Computed values

SrRuP (P4/nmm, #129), (001) in-plane biaxial strain of -2.4% by LDA+SOC → density of states within about 0.2 eV of the Fermi level 0.521 states/eV per atom
Pd5Ge2Si3 (P4/mmm), on the lattice of Ru5Ge2Si3 by rev-vdW-DF2 → density of states within about 0.2 eV of the Fermi level 0.310 states/eV per atom
Ti2TaMo3 (P2/m) by PBEsol → density of states within about 0.2 eV of the Fermi level 1.165 states/eV per atom, shear modulus (Hill average) 55.78 GPa, Young's modulus (Hill average) 153.4 GPa, Drude plasma energy (mean over directions) 6.223 eV, resistivity times mean free path, ρλ (mean over directions) 6.277 10⁻¹⁶ Ω m², Poisson's ratio (Hill average) 0.376
Cu2HfP2 (P-3m1, #164) by r²SCAN → density of states within about 0.2 eV of the Fermi level 0.105 states/eV per atom, shear modulus (Hill average) 72.14 GPa, Young's modulus (Hill average) 185.0 GPa, elastic constant C11 257.7 GPa, elastic constant C12 87.97 GPa, elastic constant C13 85.95 GPa
EuMoCoP2 (I-4m2, #119) by LDA+U → density of states within about 0.2 eV of the Fermi level 0.739 states/eV per atom, spin polarisation near the Fermi level 5.41 %, largest spin moment on one atom 6.704 μB
W2MoAl (P42/mmc, #131) by HSE06 → density of states within about 0.2 eV of the Fermi level 0.342 states/eV per atom
ScSbS2 (C2/c, #15) by WC → density of states within about 0.2 eV of the Fermi level 0.162 states/eV per atom
Pt2CuAl (Pmmm) by LAK → density of states within about 0.2 eV of the Fermi level 0.222 states/eV per atom, mean Fermi velocity 9.025 10⁵ m/s
RbCu4S3 (P4/mmm) by optB88-vdW (remark: doubtful: the average over energy may be far from the value at the Fermi level itself, and can even change the other way) → density of states within about 0.2 eV of the Fermi level 0.551 states/eV per atom
ScPt2Zn (P4/mmm, #123) by HSE06 → density of states within about 0.2 eV of the Fermi level 0.209 states/eV per atom, mean Fermi velocity 9.695 10⁵ m/s, shear modulus (Hill average) 56.01 GPa, Young's modulus (Hill average) 150.7 GPa, elastic constant C11 199.1 GPa, elastic constant C12 168.1 GPa
TiZn3 (P63/mmc, #194) by TPSS → density of states within about 0.2 eV of the Fermi level 0.477 states/eV per atom
trigonal barium silicide, P = 6 GPa by PBEsol → density of states within about 0.2 eV of the Fermi level 0.386 states/eV per atom, mean Fermi velocity 5.826 10⁵ m/s, Drude plasma energy (mean over directions) 4.487 eV, Drude plasma energy (in the basal plane) 4.867 eV, Drude plasma energy (along c) 3.610 eV, resistivity times mean free path, ρλ (mean over directions) 17.59 10⁻¹⁶ Ω m²
Hf3BN2 (Immm, #71), (001) in-plane biaxial strain of -1.5% by LDA → density of states within about 0.2 eV of the Fermi level 0.247 states/eV per atom
ordered Zr0.5Ti0.5Zn2 (F-43m, #216) by PBEsol → density of states within about 0.2 eV of the Fermi level 0.720 states/eV per atom, spin polarisation near the Fermi level -30.00 %, shear modulus (Hill average) 67.53 GPa, Young's modulus (Hill average) 170.4 GPa, elastic constant C11 205.8 GPa, elastic constant C12 76.14 GPa
MnCoTe (F-43m), -1.5% uniaxial strain along [111] by rMS-RPBEl → density of states within about 0.2 eV of the Fermi level 0.416 states/eV per atom, mean Fermi velocity 4.698 10⁵ m/s, spin polarisation near the Fermi level 99.41 %, largest spin moment on one atom 3.718 μB, energy relative to the unstrained cell 1.856 meV/atom, uniaxial stress, positive in tension -2.190 GPa
YAuNi (Imma) by LDA → density of states within about 0.2 eV of the Fermi level 0.631 states/eV per atom
TiZnAl (Immm, #71) by AM05 → density of states within about 0.2 eV of the Fermi level 0.387 states/eV per atom
Pt2Mo-type VNi2 (Immm), -1.6% biaxial strain in the (010) plane by AM05 → density of states within about 0.2 eV of the Fermi level 0.841 states/eV per atom, mean Fermi velocity 3.638 10⁵ m/s
Sc2AsO (R-3m, #166) by r²SCAN → density of states within about 0.2 eV of the Fermi level 0.413 states/eV per atom, mean Fermi velocity 4.553 10⁵ m/s, Drude plasma energy (mean over directions) 4.058 eV, Drude plasma energy (in the basal plane) 3.893 eV, Drude plasma energy (along c) 4.368 eV, resistivity times mean free path, ρλ (mean over directions) 14.43 10⁻¹⁶ Ω m²
MoP (P-6m2), +2.4% uniaxial strain along [1-100], other dimensions held by rVV10 → density of states within about 0.2 eV of the Fermi level 0.465 states/eV per atom, mean Fermi velocity 5.389 10⁵ m/s, energy relative to the unstrained cell 8.218 meV/atom, uniaxial stress, positive in tension 7.218 GPa
TiV2Sb (P42/mmc, #131) by PBEsol → density of states within about 0.2 eV of the Fermi level 1.253 states/eV per atom
HfTaNb2N4 (P4mm, #99) by LDA → density of states within about 0.2 eV of the Fermi level 0.420 states/eV per atom
Hf2MoSiC4 (P3m1, #156), +2.25% strain along the [1-100] axis, no transverse cell relaxation by HSE06 → density of states within about 0.2 eV of the Fermi level 0.205 states/eV per atom, energy relative to the unstrained cell 5.654 meV/atom, uniaxial stress, positive in tension 5.878 GPa
TiAu2 (I4/mmm, #139), (100) in-plane biaxial strain of +2.4% by PBEsol+SOC → density of states within about 0.2 eV of the Fermi level 0.616 states/eV per atom, largest spin moment on one atom 0.297 μB, largest orbital moment on one atom, in size 0.050 μB